First-principles data

Formula & Space group & Case & Method & Remark & Result \\
\hline
antifluorite Na2Te & - & 2 GPa & GW (G₀W₀@LDA) & - & calculated band gap E_g 3.62 eV \\
TiMoAlC & P63mc & - & MACE-MPA-0 (machine-learned potential) & - & lowest q = 0 optical phonon frequency ν_opt (minus sign if imaginary) 80.73 cm⁻¹ \\
NbRu2Al & P4/mmm & - & SevenNet-0 (machine-learned potential) & without LO-TO splitting & highest-frequency Γ mode without LO–TO splitting 257 cm⁻¹ \\
ZnGeN2 & R-3m & -2.4% (0001) biaxial strain & mBJ & doubtful & m_h* (harmonic average over directions) 0.691 m_0 \\